Simulation summary

compound	symmetry	system	theory	result
FeGa2Te4	P-42m	+2% biaxial strain in the (001) plane	PW91	net magnetic moment μ 0.00 μ_B/atom
LiNbS3	C2/m	-	DFT-PBE	atomic volume 20.1 Å³ per atom
CoLi4Tl	Fmmm	-	DFT-PBE	largest local magnetic moment (spin contribution) 1.460 μB
GaO4V	P3_121	-	PBE+U	net magnetic moment μ 0.00 μ_B/atom